* the insertion of GeH(CH3) into H3C-SiH3: MP2 (Psi4, basis: jun-cc-pV(Q+d)Z) reaction energy -155.29 kJ/mol
* SiH2 insertion step at the H3Si–NH2 bond: ωB97M-V (PySCF, def2-TZVPD) reaction energy -210.18 kJ/mol
* GaCl insertion step at the H3C–SiH3 bond: ωB97M-V (Psi4) reaction energy 12.05 kJ/mol
* SiH(NH2) insertion step at the H3Si–PH2 bond: CCSD(T) (PySCF, basis: cc-pV(T+d)Z) reaction energy -143.69 kJ/mol
* B(OH) insertion step at the H3Si–SiH2F bond: ωB97M-V (PySCF) reaction energy -176.84 kJ/mol
* AlCl insertion step at the ClH2Si–OH bond: CCSD(T) (PySCF, basis: cc-pV(T+d)Z) reaction energy -90.34 kJ/mol
* Al(OH) insertion step at the H3Si–SiH3 bond: CCSD(T) (PySCF, basis: cc-pV(T+d)Z) reaction energy -63.91 kJ/mol
* InBr insertion step at the H3Si–PH2 bond: CCSD(T) (PySCF, basis: cc-pV(T+d)Z) reaction energy 11.44 kJ/mol